Calculated properties

| Crystal | Space group | Theory | Calculated band-gap energy [eV] |
|---|---|---|---|
| InGa3P3Sb | R3m | r2SCAN+SOC | 0.00 |